r²SCAN+rVV10 predicts that NiRh4 (100) [#87] (8.8 Å film) has a surface energy γ of 3.24 J/m^2.
DFT (PBEsol) predicts that HfMoZnZr (110) [#216] (4.7 Å film) has a calculated energy band gap of 0.00 eV.